With r2SCAN with HSE06 band edges, we obtain for Fe on Zn's site in kesterite Cu2ZnGeS4 (I-4) (in the growth that favours it most) a formation energy with Fermi level at valence band top (charge +2) of 0.42 eV, a formation energy with Fermi level at valence band top (charge +1) of -0.46 eV, a formation energy with Fermi level at valence band top (charge 0) of -0.03 eV, a formation energy with Fermi level at valence band top (charge -1) of 1.70 eV and a formation energy with Fermi level at valence band top (charge -2) of 4.24 eV.

With r2SCAN+rVV10 with HSE06 band edges, we obtain for N on Te's site in HgZn2Te3 (Cc) (site 4a at 0.13 0.26 0.87, in the growth that favours it most) a formation energy with Fermi level in mid gap of 2.87 eV.

With r2SCAN+rVV10 with HSE06 band edges, we obtain for interstitial Sb in BiSbTe3 (R3m) (in the growth that favours it most) (remark: further charges may be stable) a formation energy with Fermi level in mid gap of 1.30 eV.

Calculations on AgCd$_2$GaSe$_2$S$_2$ (010) (Cm) (top layer AgCd$_2$GaSe$_2$S$_2$, then AgCd$_2$GaSe$_2$S$_2$) with r2SCAN+rVV10 yield a surface energy of 0.35 J/m2.

Calculations on M-type LuTaO$_4$ (110) (top layer LuO, then O, from the bulk band edges) with DFT-HSE06 yield an ionization potential of 6.58 eV.

With r2SCAN+rVV10, we obtain for Ag$_2$HgSiTe$_2$Se$_2$ (100) (C2) (top layer Ag, then Te, from the bulk band edges) an ionization potential of 4.96 eV.

Calculations on Si on Ga's site in Ag2Ga2Se3S (C2) with r2SCAN with HSE06 band edges yield a transition level above valence band (+1/0) of 1.63 eV and a transition level below conduction band (+1/0) of 0.02 eV.

With r2SCAN with HSE06 band edges, we obtain for Ga on Ge's site in K2Ge(IO3)6 (R-3) an emission width at 300 K (electron capture at charge 0) of 0.74 eV.

Calculations on BaMgMnF$_7$ (010) (P2$_1$/c) (top layer F, then F (out of 3 F), 2 F (out of 3 F) and Mg, from the bulk band edges) with r2SCAN+U yield an ionization potential of 8.24 eV.

Calculations on Va$_\text{O}$ in MgZn$_3$O$_4$ (Cm) (Wyckoff site 2a, x = 0.31, y = 0, z = 0.3) with r2SCAN with HSE06 band edges (remark: further charges may be stable) yield a transition level above valence band (+2/0) of 1.72 eV and a transition level below conduction band (+2/0) of 1.35 eV.

With r2SCAN with HSE06 band edges, we obtain for F$_\text{O}$ in Ruddlesden-Popper Ca$_3$Ti$_2$O$_7$ (Wyckoff position 8b at (0.2, 0.19, 0.52), most favourable chemical potential limit for the defect) a formation energy with Fermi level at valence band top (charge +1) of -3.80 eV and a formation energy with Fermi level at valence band top (charge 0) of 0.25 eV.

With r2SCAN with HSE06 band edges, we obtain for H$_\text{i}$ in K$_6$Si$_2$O$_7$ (P2$_1$/c) (Δμ at the growth limit of lowest defect ΔH$_f$) a formation energy with Fermi level in mid gap of 1.32 eV.

Calculations on the (310) surface of Mg3NiO4 (Pm-3m) (ending in NiO (out of MgNiO2) over half a plane of Mg2O2 and MgNiO2, from the bulk band edges) with DFT-HSE06 yield an ionization potential of 6.19 eV.

Calculations on half-Heusler TiRhSb (111) (top layer Sb, then Rh and, on the other side, top layer Ti, then Rh) with DFT-r2SCAN yield a mean surface energy of 1.82 J/m² and a mean tensile surface stress averaged over directions of 0.1 N/m.

Calculations on Bi2InSe4 (R-3m) with r2SCAN+rVV10 yield a layer strain when freed of -0.5 %, a layer spacing in the crystal of 12.97 Å and a shortest contact between layers of 3.60 Å.

With r2SCAN+rVV10, we obtain for Mg$_2$CdZnSe$_4$ (102) (I$\bar{4}$2m) (top layer Mg$_2$CdZnSe$_4$, then Mg$_2$CdZnSe$_4$) a surface energy of 0.57 J/m2.